Computed values

At the DFT-r2SCAN level, Al4Mn3La12BaS28 (02-21) (P3) (remark: may be polar) shows an E_surf of 0.67 J/m².
At the DFT-r2SCAN level, the (0001) surface of Li2ZnC6As (P-6m2) shows an E_surf of 0.28 J/m².
At the DFT-r2SCAN level, a (10-1) slab of scandium zirconium molybdenum nitride Sc2ZrMoN4 (P-1) shows an E_surf of 1.37 J/m².
At the DFT-r2SCAN level, a (111) slab of LaPt4Au intermetallic (F-43m) shows an E_surf of 1.31 J/m².
According to r2SCAN+rVV10, a (112) slab of cadmium zinc tin nitride CdZn2Sn3N6 (I-4) (remark: may be polar) has an E_surf of 2.00 J/m².
At the DFT-r2SCAN level, the (11-1) surface of ErNi2B2 (C2/c) (no spin) shows an E_surf of 1.90 J/m².
At the DFT-r2SCAN level, Sr2P7Br (111) (P2_13) shows an E_surf of 0.38 J/m².
According to DFT-r2SCAN, a (110) slab of strontium scandate (SrSc2O4) (Cmcm) has an E_surf of 1.11 J/m².